Calculations on Os3RuSe8 (R-3) with r2SCAN meta-GGA yield a formation energy per atom of -0.34 eV/atom.
Calculations on AuCuInGaSe4 (I-4) with GGA-PBEsol yield a formation energy per atom of -0.35 eV/atom.
Calculations on ordered KAuI0.5Cl1.5 (Cm) with r2SCAN meta-GGA yield a formation energy per atom of -1.18 eV/atom.
With r2SCAN meta-GGA, we obtain for ordered W0.5Mo0.5TiC2 (R3m) a formation energy per atom of -0.51 eV/atom.
Calculations on V3MoRu2 (P4/mmm) with HSE06 hybrid DFT (remark: doubtful: it includes the strain energy of another functional's geometry) yield a formation energy per atom of -0.36 eV/atom.
Calculations on WCoIrRh (I-4m2) with r2SCAN meta-GGA yield a formation energy per atom of -0.21 eV/atom.
Calculations on Zr6FeIn2 (P-62m) with r2SCAN meta-GGA yield a formation energy per atom of -0.24 eV/atom.
Calculations on Sr4SbAs (P4/mmm) with GGA-PBEsol yield a formation energy per atom of -0.86 eV/atom.